## Sr6RhPt [Amm2]
r²SCAN+rVV10 results
Rh 4d orbital occupancy per atom: 9.1
occupied Rh 4d band centre relative to E$_F$: -1.56 eV
Pt 5d orbital occupancy per atom: 9.6
occupied Pt 5d band centre relative to E$_F$: -2.87 eV

## cubic KCdF3 [Pm-3m]
r2SCAN meta-GGA results
ratio of bulk to shear moduli (K/G): 2.74
longitudinal sound velocity: 4.88 km s⁻¹
transverse wave speed c$_T$: 2.42 km s⁻¹
mean sound speed: 2.71 km s⁻¹
Debye temperature: 315 K
theoretical minimum κ$_L$: 0.82 W/m·K